{"formula": "NiSi", "sg": "Pnma", "case": "Mo on Ni's site", "xc": "r2SCAN", "Bader charge on Mo [e]": 0.15, "magnetic moment on the Mo atom [Bohr magnetons]": 0.0, "defect relaxation volume [Å^3]": 8.1, "closest Mo-Si contact [Å]": 2.35, "closest Mo-Ni contact [Å]": 2.70}
{"formula": "Ti + OH dissociation channel of the isolated Ti(OH) molecule", "xc": "r2SCAN-D4//ωB97X-D3(BJ)", "remark": "not checked against measurements; a ground state's spin is unsure", "bond dissociation energy at 0 K [eV]": 5.14}
{"formula": "a-InGaZnO4 cooled at a rate of 270 × 10¹² K/s", "case": "Ga atom (bonded to 5 O; 3.53 Å from the defect) at an O vacancy (charge +2; the missing O was bonded to 3 In; nearest metals In at 2.3 Å, In at 2.5 Å, In at 2.7 Å, In at 3.2 Å and Ga at 3.5 Å)", "xc": "LAK on r2SCAN geometries", "remark": "such values missed their lab check; a learned potential made the glass; the sign means little, as η is near 1", "quadrupole interaction constant C_Q of the ⁷¹Ga nucleus [MHz]": 14.3}
{"formula": "copper dialuminide", "sg": "I4/mcm", "case": "off-center Hf on Cu's site", "xc": "r2SCAN", "remark": "not checked against measurements; a host atom left its site as it relaxed; may depend on the cell's size", "formation energy relative to the most stable Hf site in the extreme Cu-rich limit, where a native defect has zero formation energy [eV]": 2.89, "formation energy relative to the most stable Hf site in the extreme Al-rich limit, where a native defect has zero formation energy [eV]": 1.56, "formation energy relative to the most stable Hf site, at the midpoint of the chemical potential range [eV]": 2.22}
{"formula": "I-precovered Ru(0001) (5.9 I per nm²) with adsorbed RuO", "case": "slab cell with a surface area of 1.02 nm²", "xc": "optB88-vdW//rev-vdW-DF2", "remark": "the same calculation in rev-vdW-DF2 missed its lab check on clean surfaces", "E_form (ref. Ru(s), H2O(g), H2(g)) [eV]": 1.30, "change in E_ads with respect to the pristine surface (positive = less strongly bound) [eV]": 0.22}
{"formula": "gaseous InMe3", "case": "name: trimethylindium (TMIn)", "xc": "binary-encounter-Bethe (BEB) theory on Hartree-Fock orbitals with an ωB97M-V threshold", "remark": "not checked against measurements", "total electron-impact ionization cross section at 10 eV [Å²]": 0.307, "total electron-impact ionization cross section at 12 eV [Å²]": 0.993, "total electron-impact ionization cross section at 15 eV [Å²]": 2.19, "total electron-impact ionization cross section at 20 eV [Å²]": 5.36, "total electron-impact ionization cross section at 30 eV [Å²]": 9.47, "total electron-impact ionization cross section at 50 eV [Å²]": 12.9}
{"formula": "diamond cubic Si", "sg": "Fd-3m", "case": "Pt on Si's site next to Zn on Si's site, net spin 0 μB at charge 0 and 1 μB at charge -1", "xc": "DD-r2SCAN", "remark": "such values missed their lab check", "vertical optical emission energy, conduction band to defect, charge 0 before capture [eV]": 0.12, "vertical photoionisation energy for electron release from charge state -1 [eV]": 0.38, "photon energy of vertical emission on hole capture at charge -1, if radiative [eV]": 0.76, "vertical photoionisation energy for hole release from charge state 0 [eV]": 1.02}
{"formula": "amorphous HfO2 with 6.7 OH/nm²", "case": "MoO2Cl2 adsorbed on a full inhibitor layer of acetic acid (bound by AcOH + OH* → C2H3O2* + H2O; 6.7 per nm²), in-plane cell area 1.19 nm²", "xc": "transition-state theory on optB88-vdW//r2SCAN+rVV10", "remark": "not checked against measurements; one patch of a glass that a learned potential made; with estimated vibrations", "Arrhenius parameter Ea of molecular desorption at 400 °C [eV]": 1.02, "log10(k_des/s⁻¹) for molecular desorption at 250 °C": 8.0, "log10(k_des/s⁻¹) for molecular desorption at 400 °C": 10.3, "log10(k_des/s⁻¹) for molecular desorption at 550 °C": 11.6}
{"formula": "bare C54-TiSi2(001)", "case": "reaction Hf(NMe2)4 → Hf(NMe2)3* + NMe2* (Hf(NMe2)4 = tetrakis(dimethylamido)hafnium) at a full inhibitor layer of butylphosphonic acid (bound by BuPO3H2 → PC4H10O3* + H*; 3.8 per nm²), 1.57 nm² cell", "xc": "optB88-vdW//r2SCAN+rVV10", "remark": "not checked against measurements; from a constrained structure, not a true saddle; the slab has a lower form; the top may be a constrained point on the way into the layer", "energy of the transition state with respect to the separated reactants [eV]": 1.00, "ETS − EIS, with the adsorbed state as initial state (IS) [eV]": 2.15, "change in transition-state energy due to the inhibitor (inhibited − uninhibited, most favorable site on each) [eV]": 3.71}
{"formula": "N dangling bond (backed by three Si) near the interface of Si3N4 on Si(111)", "case": "5.2 Å into the amorphous Si3N4 from interface 1, total charge 0, reaction: N• + H2 → N-H + H", "xc": "r2SCAN", "remark": "one path at one site in one model; not checked against measurements", "activation energy for the reverse reaction, Ea,r [eV]": 0.18}
{"formula": "Be + Sc system (two neutral atoms in free space)", "case": "CM-frame energies, classical scattering off the repulsive wall of the lowest electronic state found", "xc": "scalar-relativistic ωB97M-V", "remark": "not checked against measurements", "momentum-transfer cross section at 100 eV [Å²]": 1.85, "momentum-transfer cross section at 300 eV [Å²]": 0.916, "momentum-transfer cross section at 1000 eV [Å²]": 0.357, "momentum-transfer cross section at 3000 eV [Å²]": 0.131}
{"formula": "gas-phase dissociative electron attachment e⁻ + MgH(NMe2) → MgH + NMe2⁻", "xc": "B2GP-PLYP-D3(BJ)//ωB97X-D3(BJ)", "remark": "not checked against measurements", "thermochemical threshold Eth(0 K) [eV]": 2.47}
{"formula": "defective monoclinic ZrO2 (P21/c) containing non-charge-compensated O vacancies, 1.56% of O sites", "case": "in-plane lattice fixed to that of the (111)-oriented polar phase under +2% biaxial strain, own lowest-energy orientation, Zr32O63 supercell", "xc": "LDA", "remark": "not checked against measurements", "average clamped static dielectric constant": 21.0, "static κ normal to the film at fixed strain, with the long axis about 55° and the 2-fold axis about 55° off the film normal and the normal in the obtuse angle": 21.5, "mean high-frequency relative permittivity": 5.72, "lowest principal static dielectric constant at constant strain": 17.7, "intermediate principal low-frequency dielectric constant at constant strain, ionic plus electronic": 22.1, "maximum principal value of the clamped static dielectric tensor (constant strain)": 23.1}
{"formula": "BN", "sg": "F-43m", "case": "F on N's site", "xc": "HSE06", "remark": "the host's gap may be too narrow", "ε(+/2+) − Ev [eV]": 3.86, "Ec − ε(+/2+) [eV]": 1.93, "ε(0/+) − Ev [eV]": 4.76, "Ec − ε(0/+) [eV]": 1.03}
{"formula": "gaseous Pt(CO)3(PEt3)", "xc": "PBE0-D3(BJ)", "Pt-C bond length (central atom to ligand) [Å]": 1.924, "Pt-P bond length (central atom to ligand) [Å]": 2.351, "intrinsic atomic orbital partial charge on the central platinum [e]": 0.72, "QTAIM atomic charge q(Pt) at the central atom [e]": 0.13}
{"formula": "Ta_3 cluster on low-cristobalite SiO2(101) with 4.9 single silanol groups per square nanometre", "case": "unreacted with the surface", "xc": "rev-vdW-DF2", "remark": "the same calculation in r2SCAN+rVV10 missed its lab check; may include a change of the surface itself; a much lower form may have been missed; rests on an intact structure that is metastable against reacting with the surface; the heaped form may be barely stable, or a saddle", "energy of the heaped or upright form less the flat-lying form [eV]": 0.58}
{"formula": "amorphous In-Ga-O with In:Ga = 3:1", "case": "In atom (bonded to 6 O; 3.95 Å from the defect) at an O vacancy (charge +2; the missing O was bonded to 2 In and 1 Ga; nearest metals In at 2.1 Å, Ga at 2.4 Å, In at 2.8 Å, In at 3.1 Å and In at 3.5 Å)", "xc": "LAK on r2SCAN geometries", "remark": "such values missed their lab check, which had only other elements; a learned potential made the glass; includes a lasting rearrangement of the glass; the sign means little, as η is near 1", "quadrupole coupling constant C_Q of ¹¹⁵In [MHz]": -155}
{"formula": "Si0.5Ge0.5(100)-(2×1) with one H per dimer atom", "case": "etch step (*Ge)2(*SiH)GeH + H2O2(g) → (*Ge)2GeH(OH) + *SiH(OH) (H2O2 breaking the Ge-Si dimer bond), 1.22 nm² slab cell", "xc": "HSE06-D3(BJ)//r2SCAN+rVV10", "remark": "not checked against measurements; one random arrangement of the alloy", "reaction energy ΔEr from the isolated reactants to the product [eV]": -4.58}
{"formula": "CH3C(CH3)NH2(a) → CH3C(CH2)NH2(a) + H(a) on the Rh(111) facet", "xc": "harmonic transition-state theory on RPBE//rev-vdW-DF2", "200 °C forward rate constant, log10(k/s⁻¹)": 6.6, "300 °C forward rate constant, log10(k/s⁻¹)": 7.7, "400 °C forward rate constant, log10(k/s⁻¹)": 8.5, "common logarithm of the rate constant of the back reaction in s⁻¹ per site, at 300 °C and unit coverages": 6.3}
{"formula": "amorphous In-Zn oxide (In:Zn = 2:1)", "case": "In atom (with a share of the trapped electrons; neighbours O at 2.16, 2.17, 2.31 and 2.36 Å; nearest metal In at 3.04 Å; 2.89 Å from the defect) at interstitial H (charge -1; as a hydroxyl; nearest metals In at 2.3 Å, Zn at 2.3 Å, In at 2.4 Å, In at 2.5 Å and In at 2.9 Å)", "xc": "HSE06 on r2SCAN geometries", "remark": "such values missed their lab check, which had only other elements; a learned potential made the glass; it may ionize in a larger cell; metals trap two of the electrons, and in HSE06 such forms are almost never as stable as charge +1; includes a lasting rearrangement of the glass", "quadrupole coupling constant C_Q of ¹¹⁵In [MHz]": 229, "EFG asymmetry parameter η": 0.58}
{"formula": "4H-silicon carbide", "sg": "P63mc", "case": "Zn on the C site, 4H structure, hexagonal C lattice site, charge-neutral, spin moment 2 μB per defect, 1×10²⁰ defects per cm³", "xc": "HSE06 (partly with r2SCAN force constants) + T-matrix and Boltzmann transport", "remark": "the same calculation in r2SCAN missed its lab check; leaves out scattering by the defect's spin or reorientation; from a small supercell, whose images affect the defect strongly", "average rate of phonon scattering by defects at 2 THz from bond-stiffness changes alone [ns⁻¹]": 1.2, "average rate of phonon scattering by defects at 3 THz from bond-stiffness changes alone [ns⁻¹]": 7.3, "average rate of phonon scattering by defects at 4 THz from bond-stiffness changes alone [ns⁻¹]": 35, "average rate of phonon scattering by defects at 6 THz from bond-stiffness changes alone [ns⁻¹]": 350, "average rate of phonon scattering by defects at 8 THz from bond-stiffness changes alone [ns⁻¹]": 220, "average rate of phonon scattering by defects at 12 THz from bond-stiffness changes alone [ns⁻¹]": 140}
{"formula": "GaAs (111)B (clean, 2x2 reconstruction)", "case": "reaction As2(g) → As2* (adsorption of a growth species), in-plane supercell area 1.66 nm²", "xc": "r2SCAN+rVV10", "remark": "not checked against measurements; a bond of the slab itself opens", "energy of adsorption (negative when energetically favourable) [eV]": -1.12}
{"formula": "isolated slab with 8 metal-atom layers built from bulk ferroelectric Pca21 ZrO2 in the (010) orientation", "case": "in-plane variable-cell relaxation, area A taken as cut, bare surfaces, polar axis ∥ [001]", "xc": "r2SCAN+rVV10", "remark": "not checked against measurements", "mean Bader charge of the cations in cation layer 1, counted inward from the surface and averaged over the two faces [e]": 2.58, "mean Bader charge of the cations in cation layer 2, counted inward from the surface and averaged over the two faces [e]": 2.67, "mean Bader charge of the cations in cation layer 3, counted inward from the surface and averaged over the two faces [e]": 2.68, "mean Bader charge of the cations in cation layer 4, counted inward from the surface and averaged over the two faces [e]": 2.68}
{"formula": "zinc-blende ZnS(110), with one H2S for each top Zn, a third of them split into SH and H", "case": "band of the S-H stretch of SH bonded to three Zn (2 modes per cell), 1.2 nm² cell", "xc": "r2SCAN+rVV10", "remark": "not checked against measurements", "IR band intensity per simulation cell (electric field along the surface normal) [km/mol]": 5.1}